DFT results

Within LAK on r2SCAN geometries, an O atom (neighbours Ga at 1.87 Å (which has 4 O), In at 2.11 Å (4 O), In at 2.13 Å (5 O); 3.18 Å from the defect) at an O vacancy (charge +1; the missing O was bonded to 3 In and 1 Ga; nearest metals In at 2.0 Å, In at 2.3 Å, In at 2.5 Å, Ga at 2.7 Å and Zn at 3.5 Å) in a-InGaZnO4 (low density, 4.75 g/cc) (remark: a learned potential made the glass; this form is never the stable one in HSE06) is found to have a l = 0 component of the spin population in the atom's PAW augmentation sphere of 0.004 electrons and an α minus β p-electron population in the atom's PAW sphere of 0.063 electrons.